DFT results

When ordered K3P0.5As0.5 in #187 is calculated with PBE+D3(BJ) (remark: doubtful: the gap is so narrow that the bands may be inverted), the mean electron effective mass is 0.11 electron masses. When Cu2PbGeS4 in #82 (-1.2% biaxial strain in the (001) plane) is calculated with PBEsol, the mean electron effective mass is 0.43 electron masses. When ordered Cs0.5Li0.5PbBr3 in #123 is calculated with PBEsol, the mean electron effective mass is 0.20 electron masses. When ordered CdGe0.5Si0.5O3 in #146 is calculated with RPBE, the mean electron effective mass is 0.25 electron masses. We ran rSCAN on Mg2CdIn2SiO8 in #8 (+1.6% biaxial strain in the (001) plane) and found that its mean electron effective mass is 0.29 electron masses. When LaFeSc2O6 in #121 is calculated with PBEsol (remark: not the ground state; doubtful), the mean electron effective mass is 2.09 electron masses. We ran GFN1-xTB (tight binding) on ordered Mo0.75W0.25S2 in #44 (+1.5% uniaxial strain along [001]) and found that its mean electron effective mass is 0.81 electron masses. When Cd3Ga2SiO8 in #8 is calculated with LDA, the mean electron effective mass is 0.20 electron masses.